Computed values

compound & theory & remark & result \\
\hline
P-6m2 TaN(11-20) on P21/c BaO2H2(001) & r2SCAN+rVV10 & this method failed a lab check: work of separation & work of separation 1.88 J/m² \\
monoclinic ZrS₃(001)/cubic Sc₂O₃(110) & r2SCAN+rVV10 & - & work of separation 0.515 J/m²; shortest distance across 2.80 Å; interface dipole -0.191 eV \\
Immm RbO(011) on I-42d CuAlTe2(110), fit 2 & r2SCAN+rVV10 & - & work of separation 0.272 J/m²; shortest distance across 3.43 Å; interface dipole -2.32 eV \\
Cmcm NaAlF4(010) on Fd-3m C(100), fit 2 & r2SCAN+rVV10 & - & work of separation 0.320 J/m²; shortest distance across 2.80 Å; interface dipole -0.396 eV \\
P-3m1 CaMg2N2(0001) on Pm-3m Sr3BiN(110) & r2SCAN+rVV10 & - & work of separation 0.450 J/m²; shortest distance across 2.70 Å; interface dipole 0.285 eV \\
Fm-3m ThO2(111) on Fm-3m SrF2(111) & r2SCAN+rVV10 & - & work of separation 1.52 J/m²; shortest distance across 2.48 Å; interface dipole 0.287 eV \\
cubic TiPtSn(110)/cubic FeSi(110) & r2SCAN+rVV10 & - & work of separation 4.18 J/m²; shortest distance across 2.32 Å; interface dipole -1.11 eV \\
tetragonal LaOF(100)/cubic BaSnO₃(100), coincidence cell 4 & r2SCAN+rVV10 & - & work of separation 1.38 J/m²; shortest distance across 2.07 Å; interface dipole -1.14 eV \\